Computed values

(001) HfZr2CN2 surface [I4/mmm, #139], d_slab = 13.8 Å by DFT (PBEsol) -> mean density of states in a window of roughly ±0.2 eV centred on E_F 0.258 states/eV per atom
(0001) Fe3Ni surface [R-3m, #166], d_slab = 6.5 Å by DFT-LDA -> total magnetic moment per atom 2.16 μ_B/atom
CaSn2S5 [Pmmn, #59] by r2SCAN+D3(BJ) -> cell volume per atom 26.8 Å³/atom
(11-20) CoCuSn4 surface [R-3m, #166], d_slab = 6.6 Å by DFT-LDA (remark: doubtful: it includes the strain energy of another functional's geometry) -> surface energy 0.90 J/m2
Pd3Ag8 [C2/m], (100) surface, 8.6 Å film by r2SCAN meta-GGA -> vacuum work function 4.32 eV
Ba2SeH2 [P-3m1] by SCAN+rVV10 -> m_e* 0.65 m0
Sc3Ru2Cu [P4/mmm, #123] by PET-OMat-S (machine-learned potential) -> elastic stiffness c44 41.57 GPa, ν (Hill average) 0.333, longitudinal acoustic velocity (polycrystalline average) 5.029 km/s, speed of sound (shear waves, polycrystal) 2.518 km/s, θ_D^el 328.1 K
SrTiF6 [R-3m], (11-20) surface, 7.2 Å film by HSE06 hybrid DFT -> calculated VBM–CBM gap 7.08 eV